At the full matrix elements in PBEsol, on HSE06's bands level, Ba1 Ca1 Sn1 (space group No. 62) shows a μ$_e$ from full e–ph matrix elements of 240 cm²/Vs and a hole mobility μ$_h$ (full matrix elements) of 40 cm²/Vs.

At the full matrix elements in PBEsol, on HSE06's bands level, MgZn3Te4 (space group I-42m) shows a μ$_e$ from full e–ph matrix elements of 870 cm²/Vs.